Calculated properties

Crystal & Space group & System & Theory & Remark & Result \\
\hline
C & Fd-3m & vacancy of C next to interstitial H, net spin 1 μB at charge 0 and 2 μB at charge -1 & r2SCAN & may be a broken-symmetry spin state; such energies were too low in their lab check & vertical emission energy for recombination of a conduction band electron with the defect in charge state 0 2.36 eV; Franck-Condon photoionization energy for electron release from charge -1 2.56 eV; vertical emission energy for radiative hole capture at charge state -1 1.80 eV; vertical photoionisation energy for hole release from charge state 0 2.00 eV \\
O-covered Ag(111) at a coverage of 20.8 O atoms/nm², starting from the clean surface & - & removal of one surface atom as Ag(g), cell area 0.86 nm² & rev-vdW-DF2//r2SCAN+rVV10 & not checked against measurements; a rebuilt layer, which a real surface needn't reach; an upper bound; the slab may be too thin & removal energy of the most easily removed site found, with surface species providing any ligands 2.85 eV \\
4H-SiC & - & Ta at the C position (TaC), 4H polytype, C k site, charge state +2, 1 unpaired electron, Ta relaxed off-site, free-carrier scattering neglected, defect concentration 1×10²⁰ cm⁻³ & HSE06 (partly with r2SCAN force constants) + T-matrix and Boltzmann transport & the same calculation in r2SCAN missed its lab check on dopants that give free carriers; the defect's scattering is probably a little low; leaves out scattering by the defect's spin or reorientation; from a small supercell, whose images affect the defect strongly & mean phonon-defect scattering rate τ⁻¹ at a frequency of 2 THz 6.5 ns⁻¹; mean phonon-defect scattering rate τ⁻¹ at a frequency of 3 THz 510 ns⁻¹; mean phonon-defect scattering rate τ⁻¹ at a frequency of 4 THz 260 ns⁻¹; mean phonon-defect scattering rate τ⁻¹ at a frequency of 6 THz 130 ns⁻¹; mean phonon-defect scattering rate τ⁻¹ at a frequency of 8 THz 210 ns⁻¹; mean phonon-defect scattering rate τ⁻¹ at a frequency of 12 THz 240 ns⁻¹ \\
amorphous In-Ga mixed oxide with a molar In-to-Ga ratio of 1:1 & - & O atom (bonded to 2 In and 1 Ga; 3.21 Å from the defect) at interstitial H (charge -1; as H on metal; nearest metals In at 1.8 Å, In at 2.1 Å, In at 3.1 Å, Ga at 3.3 Å and Ga at 3.3 Å) & LAK on r2SCAN geometries & such values missed their lab check; a learned potential made the glass; usually not the lowest form at this charge; includes a lasting rearrangement of the glass & C_Q(¹⁷O) 2.61 MHz \\
monoclinic ZrO$_{2}$ & - & Y–C defect pair (YZr–CO), charge +2, spin 1/2, on the O site with 3 Zr at a mean 2.09 Å, about C1 symmetry, nucleus: Zr with 6 O at 2.04 to 2.32 Å and 1 C at 2.54 Å, 2.54 Å from the atom with the most spin & HSE06 & the isotropic part lacks core polarization & ⁹¹Zr anisotropic hyperfine coupling constant b (A∥ = a + 2b) -7.29 MHz \\
an O vacancy with added 2 H near the interface of orthorhombic Hf0.5Zr0.5O2(100) on amorphous SiO2 & - & 5.9 Å into the orthorhombic Hf0.5Zr0.5O2 from interface 1 & HSE06 & one site in one model; the passivant doesn't stay bonded at the defect & net spin polarization N↑ − N↓ in charge state +3 1 Bohr magnetons; maximum Hirshfeld spin moment on a single atom (Zr), charge state +3 0.29 Bohr magnetons \\
decomposition of NH$_{3}$* to NH$_{2}$* + H* over Ir(111) in the presence of coadsorbed cyclopentadienyl (Cp) at 1.9 nm⁻² & - & A = 1.61 nm² & optB88-vdW//rev-vdW-DF2 & the same calculation in rev-vdW-DF2 missed its lab check on clean surfaces' barriers; the layer rearranges into a lower form than its reference; the layer has a lower arrangement that the search missed & activation barrier for the back reaction starting from separately adsorbed products 0.90 eV \\
gaseous CF3CHF & - & name: 1,2,2,2-tetrafluoroethyl radical & binary-encounter-Bethe (BEB) theory on G0W0 levels//ωB97X-D3(BJ) & not checked against measurements & electron kinetic energy at the ionisation cross-section peak (E$_{peak}$) 113 eV \\
SrTiO$_{3}$(001) (tetragonal phase, SrO termination, no adsorbates) & - & etch step SF4(g) → F (on 2 Sr) + F (on 3 Sr and 1 Ti) + SF2 (on 2 O and 2 Sr), with the surface's Ti-O, Sr-O and Sr-O parted (SF4 breaking its S-F bond), cell area 1.21 nm² & rev-vdW-DF2//r2SCAN+rVV10 & not checked against measurements; the path starts from an adduct; the saddle covers only a later part of the step & activation energy from the initial state 0.02 eV; transition-state energy relative to the separated reactants -2.71 eV \\
GaN:In (8.33 cat%), layered hexagonal structure with the layers fixed flat & - & in-plane lattice fixed to that of wurtzite (0001) at 0% biaxial strain, one Ga$_{44}$In$_{4}$N$_{48}$ special quasirandom structure & r2SCAN & not checked against measurements & total energy relative to the wurtzite-structure film 558.1 meV per formula unit \\
GaN(10$\bar{1}$0) surface passivated with one fluorine atom on every top-layer gallium and one hydrogen atom on every top-layer nitrogen & - & etch step *GaF + *NH + HCl(g) → *GaF-Cl + *NH-H (HCl splitting its H-Cl bond over GaF and NH), in-plane cell area of 0.99 nm² & RPBE//r2SCAN+rVV10 & not checked against measurements & energy barrier from the adsorbed reactants to the transition state 2.18 eV; transition-state energy relative to the separated reactants 2.15 eV; E$_{a}$,rev 0.48 eV \\
otherwise uncovered (110) surface of AlAs & - & reaction C2H5* + H* → C2H6(g) (recombinative desorption) at two bonded surface atoms (Al-C2H5 and As-H), surface supercell of 1.36 nm² & ωB97M-V//r2SCAN+rVV10 & not checked against measurements & E$_{rxn}$ to fully separated products 0.08 eV; ΔE$_{rxn}$ (adsorbed products, before desorption) -0.29 eV; energy needed to release the adsorbed product into the gas phase 0.37 eV \\
a shorted capacitor of polar (Pca21) Hf0.5Zr0.5O2 (001) between Ti-ended TiN(111) electrodes & - & 8 cation planes thick, ordered alloy, rock-salt TiN strained to fit the film, single domain, polarization counted from cubic fluorite, with Ga in place of all the outermost cations and 1/2 O removed for each outermost cation at its top interface, polarized toward the top interface, planes counted from the interface that the polarization points away from & r2SCAN+rVV10 & not checked against measurements; an interface reacted & layer-resolved density of states at E$_{F}$ for cation layer 1 0.22 per eV per cation; layer-resolved density of states at E$_{F}$ for cation layer 2 0.0099 per eV per cation; layer-resolved density of states at E$_{F}$ for cation layer 3 0.0011 per eV per cation; layer-resolved density of states at E$_{F}$ for cation layer 4 9.3e-05 per eV per cation; layer-resolved density of states at E$_{F}$ for cation layer 5 0.00011 per eV per cation; layer-resolved density of states at E$_{F}$ for cation layer 6 0.0013 per eV per cation \\
borosilicate glass with an atomic ratio B:Si = 4:15 (modeled as Si$_{30}$B$_{8}$O$_{72}$) & - & one H2O molecule, static, min.-energy site, 1 cell, d(center–nearest atom) = 2.06 Å in pristine glass, min. contact d(O···B) = 1.70 Å & r2SCAN+rVV10 & the glass is a bond-switching model & 7th largest harmonic wavenumber of the guest species with the host immobilized 370 cm^-1; 8th largest harmonic wavenumber of the guest species with the host immobilized 270 cm^-1; 9th largest harmonic wavenumber of the guest species with the host immobilized 230 cm^-1 \\
Ta(CH$_{3}$O)(NH$_{2}$)* → Ta(NH$_{2}$)* + CH$_{3}$O* on the N-terminated ε-TaN(10$\bar{1}$1) surface & - & - & harmonic transition-state theory on rev-vdW-DF2 & this method missed its lab check on barriers & log10 k$_{fwd}$ (s⁻¹) at 200 °C 1.9; log10 k$_{fwd}$ (s⁻¹) at 300 °C 3.7; log10 k$_{fwd}$ (s⁻¹) at 400 °C 5.0; log10 k$_{b}$ (s⁻¹ per site, unit coverages) at 300 °C 6.5 \\
α-cristobalite SiO2(101) with 4.9 single silanols per nm² & - & etch step (*O)3SiF + H2O(g) → (*O)2SiF(OH) + *OH (H2O breaking the Si-O back bond; biaxially strained by +4%), 1.76 nm² cell & transition-state theory on HSE06-D3(BJ)//r2SCAN+rVV10 with a CCSD(T) cluster correction & r2SCAN+rVV10 missed its lab check on barriers; a higher saddle may lie on the way; the reference surface relaxed to a lower form & log10 of the reaction rate per free site in s⁻¹ from the gas phase at 1 Torr and 25 °C -16.7; log10 of the reaction rate per free site in s⁻¹ from the gas phase at 1 Torr and 250 °C -8.7; log10 of the reaction rate per free site in s⁻¹ from the gas phase at 1 Torr and 600 °C -4.3; log10(k/s⁻¹) for barrier crossing from the adsorbed state at 25 °C -16.3; log10(k/s⁻¹) for barrier crossing from the adsorbed state at 250 °C -4.0; log10(k/s⁻¹) for barrier crossing from the adsorbed state at 600 °C 2.5 \\
wurtzite AlN with Mg on 16.7% of the cation sites and Zr on 16.7% of the cation sites & - & (0001) film at +2% biaxial strain, one quasi-random Al32Mg8Zr8N48 cell, uniform polarization reversal through the layered hexagonal structure & r2SCAN+rVV10 & - & transition-state cell volume normalised by the number of cation sites 21.06 Å3; c/a ratio in the transition-state geometry 1.344; calculated energy band gap (at the transition state) 1.0 eV \\
adsorbate-free Al(111) & - & surface Al atom (bonded to 9 Al, and to Co of the adsorbate; 0.2 Å above the adsorbate-free surface's top heavy atom; one of 3 alike) beside the adsorbed product of the step CoCp(CO)2 → Co(C5H5)(CO)* + CO*, surface coverage 0.91 nm⁻² & RPBE ΔSCF on r2SCAN+rVV10 geometries & its lab check passed, but had no case like this; the product may have lower forms & binding energy of the Al 2p3/2 photoemission line (zero at the Fermi level, calibrated using one measured line) 72.83 eV; Al 2p3/2 CLS relative to the substrate component 0.18 eV \\
wurtzite BeO & P63mc & interstitial Ar, in the lowest form on its migration path & HSE06 & a rival form or path lies close; not checked against measurements & relaxation volume ΔV$_{rel}$ of the 0 charge state 22.6 Å3 \\
alpha-Al$_{2}$O$_{3}$ & R$\bar{3}$c & Y–Si defect pair (YAl–SiAl), lowest-energy configuration for each charge state & DD-r2SCAN & not checked against measurements & lowest principal value of the elastic dipole tensor for q = +1, E$_{F}$ = E$_{VBM}$ (positive = expansive) 14.0 eV; middle of the three eigenvalues of the elastic dipole P, charge state q = +1, Fermi level pinned at the VBM, P > 0 for expansion 17.9 eV; largest elastic dipole eigenvalue at charge +1, Fermi energy at the valence-band maximum (positive if the lattice expands) 17.9 eV \\
amorphous Ga-Zn mixed oxide with a molar Ga-to-Zn ratio of 1:1 & - & Ga atom (with a share of the trapped electrons; neighbours O at 1.84, 1.97 and 1.98 Å; nearest metal Zn at 2.65 Å; 1.62 Å from the defect) at an O vacancy (charge 0; the missing O was bonded to 1 Ga and 3 Zn; nearest metals Zn at 1.6 Å, Ga at 1.6 Å, Zn at 1.8 Å, Ga at 3.0 Å and Zn at 3.0 Å) & r2SCAN & not checked against measurements; a learned potential made the glass; with the core hole its sign may differ & initial-state Ga 1s core-level binding energy shift relative to the Ga average in the defect-free film 0.32 eV; Ga 1s BE shift (initial state only, same atom, defective minus pristine) 0.10 eV \\
TiB$_{2}$ & P6/mmm & C at a vacancy trap on the B sublattice & r2SCAN & not checked against measurements & base-10 logarithm of the number of vacancies per host atom needed to bind half of the carbon atoms at 100 °C -107.7; base-10 logarithm of the number of vacancies per host atom needed to bind half of the carbon atoms at 400 °C -59.5; base-10 logarithm of the number of vacancies per host atom needed to bind half of the carbon atoms at 800 °C -37.1 \\
rutile GeO$_{2}$ & P4$_{2}$/mnm & Tc at the Ge position (TcGe), charge +2, spin 1/2, about D2h symmetry, nucleus: Ge with 6 O at 1.84 to 1.92 Å, 2.96 Å from the atom with the most spin, mean of 2 alike & PBEsol on HSE06 geometries & - & ⁷³Ge quadrupolar coupling constant 11.1 MHz; site spin magnetisation (Voronoi-cell integration) 0.021 electrons \\
gaseous Co(NH2)(cod) & - & name: amido(1,5-cyclooctadiene)cobalt & binary-encounter-Bethe (BEB) theory on G0W0 levels//ωB97X-D3(BJ) & not checked against measurements & total electron ionization cross section at 50 eV 27.0 Å²; total electron ionization cross section at 70 eV 28.8 Å²; total electron ionization cross section at 100 eV 28.4 Å²; total electron ionization cross section at 200 eV 23.3 Å²; total electron ionization cross section at 500 eV 14.2 Å²; total electron ionization cross section at 1000 eV 8.75 Å² \\
diffusion of the pair of substitutional Cu and a vacancy on Si sites in bulk tetragonal MoSi2 & - & - & r2SCAN & this method missed its lab check & diffusion barrier 0.59 eV \\
gaseous VO(OOH)Cl2 & - & - & ωB97X-D3(BJ) & - & net dipole moment 2.34 D \\
thermal ALD of Mo on Mo(321) from Mo(CO)6, then H2O & - & doses: 10 Pa for 2 s then 100 Pa for 10 s, with 5 s purges & a mean-field microkinetic model on RPBE//rev-vdW-DF2 (worse than guessing on published processes) & this model missed its lab check; every site acts as a step edge in the model; the model has no sink for the precursor's carbon, so any that stays limits growth; saturation is unsure, as dense layers rebuild the surface; unlimited, CVD-like growth from an endless supply of gas, with solid Mo2C favoured & net growth per cycle (GPC) of Mo at 300 °C 9400 atoms/nm²; net growth per cycle (GPC) of Mo at 400 °C 20000 atoms/nm² \\
wurtzite AlN(0001) film sandwiched between two Al(111) electrodes under short-circuit boundary conditions & - & 8 cation planes thick, fcc Al strained to fit the film, abrupt single-domain model, polarized from bottom to top, with one N vacancy in the layer of cation plane 5 from the bottom, one per 58 Å², neutral cell, planes counted from the interface that the polarization points away from & r2SCAN+rVV10 & not checked against measurements; an electrode reconstructed & average atoms-in-molecules (AIM) charge per cation in cation layer 1 2.40 e; average atoms-in-molecules (AIM) charge per cation in cation layer 2 2.40 e; average atoms-in-molecules (AIM) charge per cation in cation layer 3 2.40 e; average atoms-in-molecules (AIM) charge per cation in cation layer 4 2.36 e; average atoms-in-molecules (AIM) charge per cation in cation layer 5 2.19 e; average atoms-in-molecules (AIM) charge per cation in cation layer 6 2.40 e \\
hydroxylated (001) surface of monoclinic HfO$_{2}$ with 7.6 bridging OH groups per nm² & - & C atom (in C9H17N2Zr; bonded to H, 2 C and Zr; one of 5 alike) of the adsorbed product of the step O-H* + ZrCp(NMe2)3 → O-Zr(C5H5)(NMe2)2* + HNMe2, surface coverage 0.95 nm⁻² & PBEsol ΔSCF on r2SCAN+rVV10 geometries & not checked against measurements; the product may have lower forms & C 1s ΔBE relative to C bonded to H, 2 C and Zr in gaseous CpZr(NMe2)3 -0.08 eV \\
one F atom replacing one O atom in amorphous In-Ga-Zn oxide (In:Ga:Zn atomic ratio 3:1:1) & - & at an O site with original In–O bond lengths of 2.12, 2.24, 2.34 and 2.37 Å & HSE06 (relaxed in HSE06) & a learned potential made the glass; not checked against measurements; one site in one model; includes a lasting rearrangement of the glass & Fermi level, counted upwards from the conduction band minimum, at which the ion takes two electrons and parts into a neutral O vacancy and a distant ion (charge +1) 0.86 eV \\
hydroxylated bixbyite In2O3(111), with 3.4 bridging OH per nm² & - & band of the In-O stretch of OH bonded to Hf and In (mixed with the symmetric In-O stretch of OH bonded to three In; one mode per cell) at the reacting site after the step O-H* + HfCl4 → O-HfCl3* + HCl, 1.8 nm² cell & PBEsol & the product may have lower forms & mean internuclear distance r of the bonds taking part in the stretch 2.180 Å \\
amorphous In-Ga oxide (In:Ga = 2:1) & - & In atom (bonded to 6 O at 2.10 to 2.30 Å), defect-free, quenched sample 6 & HSE06 on r2SCAN geometries & such values missed their lab check, which had only other elements; a learned potential made the glass & ¹¹⁵In nuclear quadrupole coupling constant (C_Q) 187 MHz \\